Calculated properties

Compound	Symmetry	Case	Method	E_vac − E_VBM [eV]
Ag₂CdGeSe₃Te	Cm, monoclinic	(010) slab, 12.6 Å film	HISS	6.42
Ga2PAs	Pca21	(100) surface, 10.2 Å film	GGA-PBEsol	4.93
HfSSe	-	Se_Hf⁰ (next to 2 S and 4 Se) in a sheet, 36-atom cell	HSE	6.61
beryllium zinc telluride BeZn₂Te₃	-	(100) surface slab, about 8 Å thick ({110} on the underlying cubic axes), with S for the outermost Te	PBEsol+D3	5.51
Ra₂CaSeO₆	Fm3̄m, cubic	(110) slab, 8.8 Å film	GGA-PBEsol	5.02
sodium aluminum iodide NaAlI₄	I4̄, tetragonal	(100) slab, 7.1 Å film	HISS+SOC	7.43
sodium lanthanum chloride Na₃LaCl₆	R3̄, rhombohedral	(112̄0) slab, 10.5 Å film	GGA-PBEsol	6.88
In₅NP₃As	Cm, monoclinic	(010) slab, 6.1 Å film	r2SCAN+D3(BJ)	5.28